Calculated properties

Q: What does r2SCAN-D4//ωB97X-D3(BJ) give for the gas-phase dissociative electron attachment e⁻ + TaHF4 → TaF4 + H⁻ (remark: not checked against measurements)?
A: The thermochemical threshold energy at 0 K is 2.21 eV.

Q: What does r2SCAN-D4//ωB97X-D3(BJ) give for the gas-phase ion-pair formation e⁻ + Hguan → CH3CHNHC(N(CH3)2)NCH(CH3)2⁺ + CH3⁻ + e⁻ (parent molecule: N,N'-diisopropyl-N'',N''-dimethylguanidine) (remark: not checked against measurements)?
A: The thermochemical threshold energy at 0 K is 8.84 eV.